r2SCAN+rVV10 predicts that NH4VO2(SO4)·3H2O in P21 has a principal component of the electric field gradient at the nitrogen site of 0.47 ×10²¹ V/m², an EFG asymmetry parameter η at the N site of 0.28, a N NQCC (absolute value) of 0.234 MHz, a position of the highest-frequency peak in the nitrogen NQR spectrum of 0.192 MHz, a principal component of the electric field gradient at the vanadium site of -7.38 ×10²¹ V/m² and an EFG asymmetry parameter η at the V site of 0.86.
r²SCAN predicts that Ti3In2Al in P4/mmm has a principal component of the electric field gradient at the indium site of -12.3 ×10²¹ V/m², an EFG asymmetry parameter η at the In site of 0.00, an In NQCC (absolute value) of 229 MHz, a position of the highest-frequency peak in the indium NQR spectrum of 38.2 MHz, a principal component of the electric field gradient at the aluminum site of -2.46 ×10²¹ V/m² and an EFG asymmetry parameter η at the Al site of 0.00.
r2SCAN+U gives Cu2FeGaO4 in P-3m1 a principal component of the electric field gradient at the gallium site of 3.35 ×10²¹ V/m², an EFG asymmetry parameter η at the Ga site of 0.03, a Ga NQCC (absolute value) of 13.8 MHz and a position of the highest-frequency peak in the gallium NQR spectrum of 6.92 MHz.
r2SCAN+rVV10 gives CsRb2TlBr4 in P2/m a principal component of the electric field gradient at the cesium site of -1.86 ×10²¹ V/m², an EFG asymmetry parameter η at the Cs site of 0.39, a Cs NQCC (absolute value) of 0.155 MHz, a position of the highest-frequency peak in the cesium NQR spectrum of 0.033 MHz, a principal component of the electric field gradient at the thallium site of -1.38 ×10²¹ V/m² and an EFG asymmetry parameter η at the Tl site of 0.95.
r2SCAN+U gives Cs8Fe2O7 in P21/c a principal component of the electric field gradient at the iron site of 4.00 ×10²¹ V/m² and an EFG asymmetry parameter η at the Fe site of 0.51.
r2SCAN+rVV10 predicts that Ba2Sn2Sb2P in C2/m has a principal component of the electric field gradient at the antimony site of -22.5 ×10²¹ V/m², an EFG asymmetry parameter η at the Sb site of 0.27, a Sb NQCC (absolute value) of 296 MHz, a position of the highest-frequency peak in the antimony NQR spectrum of 87.5 MHz, a principal component of the electric field gradient at the phosphorus site of 11.1 ×10²¹ V/m² and an EFG asymmetry parameter η at the P site of 0.24.
r²SCAN predicts that LaPt2Zn9 in I41/amd has a principal component of the electric field gradient at the lanthanum site of -0.80 ×10²¹ V/m², an EFG asymmetry parameter η at the La site of 0.00, a La NQCC (absolute value) of 3.99 MHz and a position of the highest-frequency peak in the lanthanum NQR spectrum of 0.855 MHz.
r²SCAN predicts that LaMgPtAu in R3m has a principal component of the electric field gradient at the lanthanum site of -6.75 ×10²¹ V/m², an EFG asymmetry parameter η at the La site of 0.00, a La NQCC (absolute value) of 33.6 MHz, a position of the highest-frequency peak in the lanthanum NQR spectrum of 7.20 MHz, a principal component of the electric field gradient at the magnesium site of 2.55 ×10²¹ V/m² and an EFG asymmetry parameter η at the Mg site of 0.00.
r²SCAN gives Zr3RhPt2Zn2Al in Amm2 a principal component of the electric field gradient at the aluminum site of -0.22 ×10²¹ V/m², an EFG asymmetry parameter η at the Al site of 0.92, an Al NQCC (absolute value) of 0.764 MHz and a position of the highest-frequency peak in the aluminum NQR spectrum of 0.205 MHz.
r²SCAN predicts that CaAu4In2Al in R-3m has a principal component of the electric field gradient at the calcium site of 0.37 ×10²¹ V/m², an EFG asymmetry parameter η at the Ca site of 0.00, a Ca NQCC (absolute value) of 0.360 MHz, a position of the highest-frequency peak in the calcium NQR spectrum of 0.077 MHz, a principal component of the electric field gradient at the indium site of 9.08 ×10²¹ V/m² and an EFG asymmetry parameter η at the In site of 0.00.
r²SCAN predicts that Y3CoIn3Sn2 in P-62m has a principal component of the electric field gradient at the indium site of -13.1 ×10²¹ V/m², an EFG asymmetry parameter η at the In site of 0.17, an In NQCC (absolute value) of 244 MHz, a position of the highest-frequency peak in the indium NQR spectrum of 40.5 MHz, a principal component of the electric field gradient at the tin site of -14.2 ×10²¹ V/m² and an EFG asymmetry parameter η at the Sn site of 0.00.
r2SCAN+rVV10 predicts that CsAgHfS3 in P21/m has a principal component of the electric field gradient at the hafnium site of -12.5 ×10²¹ V/m², an EFG asymmetry parameter η at the Hf site of 0.72, a Hf NQCC (absolute value) of 1015 MHz and a position of the highest-frequency peak in the hafnium NQR spectrum of 206 MHz.